Calculated properties

WC run on V₂W₂CN₃ in Pmm2 finished: D(E) averaged from about 0.2 eV below to about 0.2 eV above E_F = 0.291 states/eV per atom
DFT-PBEsol run on marcasite RuP₂, +2% axial strain in the [100] direction finished: m_h* (harmonic average over directions) = 0.248 m₀, ΔE vs. the undeformed cell = 5.581 meV atom⁻¹, longitudinal stress in uniaxial tension (+) or compression (−) = 6.473 GPa
DFT-PBE run on GeSSe, 2D sheet, both in-plane lattice constants changed by -1.5% finished: lowest zone-center optical phonon frequency (negative if imaginary) = 115.5 1/cm
DFT-PBE run on ordered Sn₀.₅Ge₀.₅OS in Cmmm, 12 GPa finished: cell volume per atom = 14.5 Å^3/atom